amorphous SiO₂ surface bearing 4.1 OH groups per nm², reaction CoCp(CO)2 → Co(C5H5)(CO)* + CO (CoCp(CO)2 = dicarbonyl(cyclopentadienyl)cobalt) at a full inhibitor layer of bis(dimethylamino)dimethylsilane (bound by SiMe2(NMe2)2 + H* → SiC4H12N* + C2H7N; 2.1 per nm²), 1.45 nm² cell | r2SCAN+rVV10 (remark: its electronic state is in doubt; one patch of a glass that a learned potential made; the slab has a lower form) | d_TS(Co–O), reacting atoms 2.10 Å | d_TS(Co–C), reacting atoms 2.53 Å